Calculated properties

## [In(H2O)6]³⁺(aq) + NH2OH(aq) ⇌ [In(NH2OH)(H2O)5]³⁺(aq) + H2O, ligand, in any protonation state: hydroxylamine
PBE0-D3(BJ)/SMD//B3LYP-D4 with no outer waters results
remark: the same calculation in ωB97M-V/SMD missed its lab check; the method's mean absolute error on like measurements is 8.8 log units
log10 of the binding constant at 25 °C: 4.3

## amorphous Si3N4 with 4.3 NH2 and 4.3 NH per nm², reaction N-H* + GeH4 → N-GeH3* + H2, 1.16 nm² cell
r²SCAN+rVV10 results
remark: its edge-sharing tetrahedra may be unusually reactive; one patch of a glass that a learned potential made; the slab has a lower form
length of the new Ge-N bond in the product: 1.84 Å

## H interstitial near the amorphous Hf0.5Zr0.5O2/amorphous SiO2 interface, 0.1 Å into the amorphous Hf0.5Zr0.5O2 from interface 1, bonded to 1 O at charge +1, bonded to 1 Hf at charge -1
HSE06 results
remark: one site in one model
net spin moment (charge state 0): 1 μB
intrinsic atomic orbital (IAO) charge of the H atom (charge state 0): 0.01 e
largest Hirshfeld spin of one atom, on H (charge state 0): 0.74 μB

## gas-phase dissociative electron attachment e⁻ + WF5(NEt2) → WF4(NEt2) + F⁻
PBE0-D3(BJ)//ωB97X-D3(BJ) results
remark: not checked against measurements
thermochemical threshold energy at 0 K: 1.18 eV